| Crystal | Symmetry | Case | Method | Remark | Energy of formation [eV] |
|---|---|---|---|---|---|
| TaNb2MoCo12 | #107 | neutral antisite Mo on the Nb sublattice (site 1 of 2), 32-atom simulation cell, with respect to the elemental phases | SOGGA | doubtful: it includes the strain energy of another functional's geometry | 0.67 |
| Ca2Pt3InAl4 | P-4m2 | neutral Pt vacancy (5-fold site), 30-atom cell, from the pure elements | HSE06 | doubtful: it includes the strain energy of another functional's geometry | 3.47 |
| Co3Ga3Ge | R-3m | neutral Co-on-Ge antisite, 28-atom cell, from the pure elements | SevenNet-0 (machine-learned potential) | - | 0.39 |
| ZrPd14Sn | P4/mmm | neutral Pd vacancy (site 4 of 5), 32-atom cell, from the pure elements | PBEsol | - | 1.23 |
| MgZn6Se7 | #160 | neutral missing Zn atom (site 3 of 6), 42-atom simulation cell, with respect to the elemental phases | TM | doubtful: it includes the strain energy of another functional's geometry | 3.28 |
| Pb2HfNbO6 | #107 | neutral missing O atom (site 2 of 3), 30-atom simulation cell, with respect to the elemental phases | PBEsol | - | 4.83 |
| Sr3Ti2AlO9 | #164 | neutral missing Ti atom, 45-atom simulation cell, with respect to the elemental phases | PBEsol | - | 15.98 |
| InGa4NAs4 | #8 | neutral antisite In on the Ga sublattice (site 1 of 4), 30-atom simulation cell, with respect to the elemental phases | LDA | doubtful: it includes the strain energy of another functional's geometry | 0.46 |